{"compound": "Pd at an Ta site in a-Ta50C25N25", "system": "mean of the per-site values", "method": "PBEsol on r²SCAN geometries", "remark": "not checked against measurements; a learned potential made the glass; some hops differ from the host atom's; only 2 sites gave a value; sites were chosen for an easy hop of the host's atom", "binding energy to a neighboring Ta vacancy (positive = attractive) [eV]": -0.48}
{"compound": "Bi on Ta's site in amorphous TaN", "system": "mean over sites", "method": "RPBE on r²SCAN geometries", "remark": "not checked against measurements; a learned potential made the glass; some hops differ from the host atom's; only 1 site gave a value; sites were chosen for an easy hop of the host's atom", "binding energy to a neighboring Ta vacancy (positive = attractive) [eV]": 0.87}
{"compound": "Zr at an Ta site in a-TaB2", "system": "mean of the per-site values", "method": "DFT-r2SCAN", "remark": "not checked against measurements; a learned potential made the glass; sites were chosen for an easy hop of the host's atom", "binding energy to a neighboring Ta vacancy (positive = attractive) [eV]": 0.21, "migration energy for exchange with a neighbouring Ta vacancy [eV]": 1.75, "activation energy offset from tantalum self-diffusion by vacancy hopping (migration energy difference minus vacancy binding energy) [eV]": -0.35}
{"compound": "Zn at an Ta site in a-Ni50Ta50", "system": "mean of the per-site values", "method": "PBEsol on r²SCAN geometries", "remark": "not checked against measurements; a learned potential made the glass; only 2 sites gave a value; sites were chosen for an easy hop of the host's atom", "binding energy to a neighboring Ta vacancy (positive = attractive) [eV]": -0.09, "migration energy for exchange with a neighbouring Ta vacancy [eV]": 0.22}
{"compound": "Sb at an Ta site in a-Ru50Ta50", "system": "mean of the per-site values", "method": "RPBE on r²SCAN geometries", "remark": "not checked against measurements; a learned potential made the glass; only 1 site gave a value; sites were chosen for an easy hop of the host's atom", "binding energy to a neighboring Ta vacancy (positive = attractive) [eV]": 0.35}
{"compound": "Nb on Ta's site in amorphous Ta75Si25", "system": "mean over sites", "method": "DFT-r2SCAN", "remark": "not checked against measurements; a learned potential made the glass; sites were chosen for an easy hop of the host's atom", "binding energy to a neighboring Ta vacancy (positive = attractive) [eV]": 0.06, "migration energy for exchange with a neighbouring Ta vacancy [eV]": 0.52, "activation energy offset from tantalum self-diffusion by vacancy hopping (migration energy difference minus vacancy binding energy) [eV]": -0.16}
{"compound": "Zn at an Ta site in a-Ru50Ta50", "system": "mean of the per-site values", "method": "PBEsol on r²SCAN geometries", "remark": "not checked against measurements; a learned potential made the glass; only 2 sites gave a value; sites were chosen for an easy hop of the host's atom", "binding energy to a neighboring Ta vacancy (positive = attractive) [eV]": 0.01, "migration energy for exchange with a neighbouring Ta vacancy [eV]": 0.14}